First-principles data

an O vacancy near the interface of amorphous SiO2 on monolayer MoS2 (3.5 Å into the amorphous SiO2 from interface 2, at a site bonded to 2 Si) was studied in TASK (remark: one site in one model; a metastable level in HSE06; includes a wider rearrangement of the stack; not converged with the cell's size; the same calculation in HSE06 missed its lab check), where its thermodynamic charge transition level ε(+2/+1) relative to the valence band maximum of monolayer MoS<sub>2</sub> equals 0.62 eV. interstitial O near the interface of amorphous HfO2 on monolayer MoS2 (0.1 Å into the monolayer MoS2 from interface 2, bonded to 3 Hf at charge +2, bonded to 3 Hf at charge -2) was studied in TASK (remark: one site in one model; a metastable level in HSE06; the defect moves or rebonds away from this site; its depth differs with its charge; the same calculation in HSE06 missed its lab check), where its thermodynamic charge transition level ε(-1/-2) relative to the valence band maximum of monolayer MoS<sub>2</sub> equals 1.05 eV. Within r2SCAN+rVV10, an interstitial O atom close to the interface of amorphous Al<sub>2</sub>O<sub>3</sub> with single-layer MoS<sub>2</sub> (0.4 Å into the monolayer MoS2 from interface 1, bonded to 1 S at charge 0, bonded to 2 Al + 1 H at charge -2) (remark: one site in one model; a metastable level in HSE06; the defect moves or rebonds away from this site; its depth differs with its charge; the same calculation in HSE06 missed its lab check) is found to have a thermodynamic charge transition level ε(-1/-2) relative to the valence band maximum of monolayer MoS<sub>2</sub> of 1.17 eV.